According to r2SCAN meta-GGA, orthorhombic K₃BaMgSn [Cmcm, no. 63] has a formation enthalpy of -0.3 eV atom⁻¹.
According to HSE06 hybrid DFT, hexagonal YAuO₂ [P6₃/mmc, no. 194] has a formation enthalpy of -2.3 eV atom⁻¹.
According to r²SCAN+rVV10, K2MgZnP2 [Ibam] has a formation enthalpy of -0.7 eV atom⁻¹.
According to r2SCAN meta-GGA, hexagonal ThRh₂ [P6₃/mmc, no. 194] has a formation enthalpy of -0.8 eV atom⁻¹.